{"compound": "PbEu2I6", "space_group": "R-3m", "method": "r²SCAN+rVV10", "density [g/cm³]": 5.44, "energy above competing phases [meV/atom]": 8, "cohesive energy [eV/atom]": 3.32}
{"compound": "monoclinic BaB₄O₇ (barium tetraborate)", "space_group": "C2", "method": "r²SCAN", "electronic permittivity by r2SCAN": 3.15}